We ran r2SCAN on r2SCAN+rVV10 geometries on a surface Al atom (bonded to 5 O, and to O of the adsorbate; 1.8 Å below the adsorbate-free surface's top heavy atom) beside intact adsorbed 2,2,6,6-tetramethyl-3,5-heptanedione (enol) on amorphous Al₂O₃ with 7.2 OH groups/nm² (adsorbed at an areal density of 0.45/nm²) (remark: one small patch, and a learned potential made the glass; the surface is metastable, as it has a lower form) and found that its Bader effective charge of aluminum in the ground state is 2.53 e and its Q_Bader of Al (final state, incl. core-hole charge) is 2.99 e. We ran optB88-vdW//rev-vdW-DF2 on RuOF₄ adsorbed on Ru(0001) already carrying 4.9 C₂H₅ adsorbates per square nanometre (A = 1.02 nm²) (remark: the same calculation in rev-vdW-DF2 missed its lab check on clean surfaces; the layer has a lower arrangement that the search missed; the search may have missed a lower arrangement of the layer) and found that its ΔE_ads (negative for stable adsorption) is -4.94 eV and its coverage-induced change in adsorption energy from the clean surface (positive if weaker) is -0.25 eV. When molybdenum disilicide (P6₂22, hexagonal) (C40-type structure, fully relaxed shear deformation in the (0001)[011̄0] system) is calculated with DFT-r2SCAN (remark: treated as a metal, though r2SCAN gives it a small gap), the strain along the plane normal under 1.4% shear is 0.0 %, the strain along the plane normal under 3.5% shear is 0.1 %, the strain along the plane normal under 7% shear is 0.3 %, the strain along the plane normal under 10.5% shear is 0.6 %, the strain along the plane normal under 14% shear is 1.1 % and the strain along the plane normal under 17.5% shear is 1.8 %. We ran DFT-r2SCAN on a Ga atom (bonded to 4 O; 2.76 Å from the defect) at an O vacancy (charge +2; the missing O was bonded to 2 Ga; nearest metals Ga at 1.9 Å, Ga at 2.7 Å, Ga at 2.8 Å, In at 2.8 Å and Ga at 3.1 Å) in amorphous In-Ga oxide (In:Ga = 1:2) (remark: not checked against measurements; a learned potential made the glass; without the cell's charged background, about 0.2 eV higher per unit of positive charge; with the core hole its sign may differ) and found that its initial-state ΔBE(Ga 1s) vs. the Ga mean in the defect-free film is -0.26 eV and its Ga 1s binding energy shift in the initial-state approximation, relative to the same atom without the defect is -0.19 eV. We ran DFT-PBEsol on the band of the antisymmetric Si-C stretch of CH3 bonded to Si (mixed with the rock of CH3 bonded to Si; 2 modes per cell) at the reacting site after the step O-H* + SiMe3(NMe2) → O-SiMe3* + HNMe2 on Si₀.₅Ge₀.₅(100), dimers OH-terminated on Si and H-terminated on Ge, alternating sides along the row (simulation cell of 1.2 nm²) (remark: not checked against measurements; one random arrangement of the alloy; the product may have lower forms; rough, from few k-points) and found that its infrared band strength per cell, summed over the two in-plane axes is 7.8 km/mol. We ran DFT-HSE06 on the (W_Hf + v_Hf) complex in m-hafnium oxide (charge -3, spin 1/2, about C1 symmetry, nucleus: W with 7 O at 1.81 to 2.31 Å, part of the defect and with the most spin) and found that its N↑ − N↓ in the atom's Voronoi cell is 0.732 electrons, its integrated s spin density inside the atomic PAW sphere is 0.039 electrons, its p-projected spin magnetization within the atom's PAW sphere is 0.002 electrons, its integrated d spin density inside the atomic PAW sphere is 0.706 electrons and its f-orbital spin population in the atom's PAW sphere is 0.001 electrons. When a T-phase (P4mm) PbTiO₃ (001) layer between two grounded Au (001) contacts (17 cation planes thick, TiO₂-terminated, fcc Au electrodes strained to the film, abrupt single-domain model) is calculated with LDA on r2SCAN+rVV10 geometries (remark: the same calculation in HSE06 missed its lab check; the electrode is strained by up to 5.7%; sensitive to the k-mesh; a band edge is near the Fermi level in r2SCAN+rVV10, so carriers may spill into the film), the Φ_n (P pointing away from the interface) is 0.91 eV, the E_C − E_F at the interface that the polarisation points towards is 0.09 eV, the p-type SBH (polarization away from the interface) is 0.69 eV and the p-type SBH (polarization into the interface) is 1.50 eV. We ran r2SCAN+rVV10//rev-vdW-DF2 on the reaction NiCp(NO)* → Ni(NO)* + (Cp)* on Ni/Si-terminated NiSi(111) precovered with 4.3 I per nm² (A = 1.16 nm²) (remark: the same calculation in rev-vdW-DF2 missed its lab check on clean surfaces' barriers; the saddle has no imaginary mode on a rigid slab; the layer rearranges into a higher form than its reference, and a lower one may exist; DFT didn't follow the whole path; the saddle is mainly another motion than the bond's breaking; further bonds break past the saddle) and found that its E_TS relative to the gas-phase reactant is -0.76 eV and its TS energy shift, covered minus clean surface, gas-referenced is 1.26 eV. When N(CH₃)₂-precovered (3.9 nm⁻²), Si-terminated TaSi₂(101̄2) with adsorbed SiHCl₃ (A = 1.53 nm²) is calculated with rev-vdW-DF2 (remark: this method missed its lab check on clean surfaces), the ΔE_ads (negative for stable adsorption) is -0.34 eV. When the reaction Zn(OiPr)* + F* + iPrOH(g) → Zn(OiPr)2* + HF(g) at a top Zn atom (originally bonded to 5 F) on (110) surface of ZnF₂ (cell area 1.65 nm²) is calculated with RPBE//r2SCAN+rVV10 (remark: not checked against measurements; a state may be metastable), the reaction energy of the ligand uptake step is 1.28 eV. When a Si vacancy near the interface of SiO2 on Si0.75Ge0.25(001) strained to Si (3.5 Å into the Si0.75Ge0.25 from interface 1) is calculated with DFT-r2SCAN (remark: one site in one model; a nearby site is lower; a lower state of another sort isn't counted; includes a wider rearrangement of the stack; the same calculation in HSE06 missed its lab check), the energy of the 0/-1 transition level relative to the valence-band edge of Si₀.₇₅Ge₀.₂₅ is 0.24 eV and the energy of the -1/-2 transition level relative to the valence-band edge of Si₀.₇₅Ge₀.₂₅ is 0.55 eV. When an O atom (bonded to 2 In and 1 Zn; 2.39 Å from the defect) at an O vacancy holding one H (charge -1; as H on metal; the missing O was bonded to 4 In; nearest metals In at 1.8 Å, In at 2.1 Å, In at 2.5 Å, In at 2.5 Å and Ga at 3.4 Å) in amorphous In-Ga-Zn-O (In:Ga:Zn = 4:1:1) is calculated with HSE06 on r2SCAN geometries (remark: such values missed their lab check; a learned potential made the glass; it may ionize in a larger cell; metals trap two of the electrons, and in HSE06 such forms are almost never as stable as charge +1), the C_Q(¹⁷O) is 5.82 MHz. When the (N_O + S_O) complex in B4 zinc oxide (charge 0, spin 1/2, about Cs symmetry, nucleus: Zn with 2 O at 1.95 Å, 1 N at 1.98 Å and 1 S at 2.26 Å, 1.98 Å from the atom with the most spin) is calculated with PBEsol on HSE06 geometries, the quadrupole coupling constant of ⁶⁷Zn is 21.2 MHz and the N↑ − N↓ in the atom's Voronoi cell is 0.043 electrons. We ran harmonic transition-state theory on r2SCAN+rVV10//rev-vdW-DF2 on the splitting of surface-bound Al(CH₃)₂Cl into surface-bound Al(CH₃)₂ and Cl on the Al/Rh-terminated (110) face of RhAl already carrying 11.9 adsorbed fluorine atoms per square nanometer (A = 1.01 nm²) (remark: the same calculation in rev-vdW-DF2 missed its lab check on clean surfaces' barriers; the layer has a lower arrangement that the search missed; the surface itself rearranges; may include a further rebuilding of the surface; any barrier to entering the layer is left out; may be too fast, as any rise to the separated fragments isn't counted) and found that its log10(reaction probability per collision from the gas) at 300 °C, site blocking by the layer ignored is 0.0. When the reaction NbH3Cp2* → NbH2Cp2* + H* on Si-terminated NbSi2(10-12) precovered with 4.9 I per nm² (2.05 nm² cell) is calculated with optB88-vdW//rev-vdW-DF2 (remark: the same calculation in rev-vdW-DF2 missed its lab check on clean surfaces' barriers; the surface itself rearranges; it binds differently on the clean surface), the TS energy shift, covered minus clean surface, gas-referenced is 0.55 eV. When the etch step (*Ge)GeF3 + HCl(g) → *GeH + GeClF3(g) (HCl breaking the last Ge-Ge back bond; once the site has reacted with 2 HF) on H-terminated Ge(111) (one H per surface Ge atom) (in-plane cell area of 1.25 nm²) is calculated with r2SCAN+rVV10 (remark: its k-points omit Γ, so the gap may be too wide; may include the relief of strain in an etched pit), the slab HOMO energy vs. vacuum after reaction, with any gas-phase product removed is -4.71 eV and the position of the slab's lowest empty electronic level after the step and loss of any gaseous product (vacuum level set to zero) is -3.15 eV.